First-principles data

Task: estimate the r²SCAN result for Zr12TaIn3 (P4/mmm).
Answer: mean atoms-in-molecules (AIM) basin volume for Zr 19.9 Å^3, mean atoms-in-molecules (AIM) basin volume for Ta 31.0 Å^3 and mean atoms-in-molecules (AIM) basin volume for In 28.9 Å^3